According to ωB97X-D3(BJ), the gas-phase reaction Hf(MeCp)2(CH3)2 + Si(NH2)4 → Hf(MeCp)(CH3)2(NH2) + Si(NH2)3(cyclo[C(CH3)CHCHCHCH]) (second reactant: a molecular model of an amino group; surface modeled: silicon nitride) has a distance between the newly bonded Hf and N atoms in the first product of 2.04 Å, a Mayer bond order between the newly bonded Hf and N atoms in the first product of 1.13, a Hirshfeld atomic charge of hafnium in product 1 of 0.64 e, a d(Si–C) of the new bond in the second product of 1.92 Å, a BO_Mayer(Si–C) of the new bond in product 2 of 0.86 and a Hirshfeld charge on Si in the second product of 0.45 e.
According to ωB97X-D3(BJ), the gas-phase ligand exchange Hf(N(CH3)2)4 + Zn(C2H5)2 → Hf(N(CH3)2)3(C2H5) + Zn(N(CH3)2)(C2H5) has a r(Hf–N) of the reacting bond in the first reactant of 2.05 Å, a Mayer bond order of the reacting Hf-N bond in the first reactant of 1.04, a Hf partial charge in the first reactant (Hirshfeld scheme) of 0.70 e, a d(Zn–C) of the reacting bond in the second reactant of 1.96 Å, a Mayer bond order (MBO) of the reactive Zn–C bond in the second reactant of 0.97 and a Hirshfeld charge at the Zn center of the second reactant of 0.48 e.
At the ωB97X-D3(BJ) level, an intermediate of the gas-phase reaction Hf(N(CH3)2)3Cp + Si(NH2)4 → Hf(N(CH3)2)2(NH2)Cp + Si(NH2)3(N(CH3)2) (singlet, with both the old and the new bonds; second reactant: a molecular model of an amino group; surface modeled: silicon nitride) shows a distance between the Hf and N atoms whose bond is broken in the reaction of 2.40 Å, a Mayer bond order of the Hf–N bond broken in the reaction of 0.43, a distance between the Si and N atoms whose bond is broken in the reaction of 1.81 Å, a Mayer bond order of the Si–N bond broken in the reaction of 0.96, a separation of the hafnium and nitrogen atoms between which the reaction forms a bond of 2.41 Å and a Hf-N MBO (bond formed on reaction) of 0.46.
At the B3LYP-D4/C-PCM level, TS1 of aqueous Hf-N scission by H$_3$PO$_4$ in the surface-oxidised Hf nitride cluster model HfF$_3$-NHHf(OH)$_3$ (3 further explicit waters, etchant at 1 mol/L, a path on which the metal first binds the new group; at this point: Hf-O forms) shows a Hf–N distance to the leaving group of 2.228 Å, an imaginary-mode frequency ν$_i$ (magnitude) of 72 cm-1, an incipient Hf–O bond length of 3.134 Å and an angle between the forming bond and the leaving-group bond of 74 degrees.
According to ωB97X-D3(BJ), an intermediate of the gas-phase ligand exchange Hf(N(CH3)2)4 + AlH(CH3)2 → HfH(N(CH3)2)3 + Al(N(CH3)2)(CH3)2 (singlet, with both the old and the new bonds) has a distance between the Hf and N atoms whose bond is broken in the reaction of 2.24 Å, a Mayer bond order of the Hf–N bond broken in the reaction of 0.57, a distance between the Al and H atoms whose bond is broken in the reaction of 1.68 Å, a Mayer bond order of the Al–H bond broken in the reaction of 0.58, a separation of the hafnium and hydrogen atoms between which the reaction forms a bond of 2.13 Å and a Hf-H MBO (bond formed on reaction) of 0.37.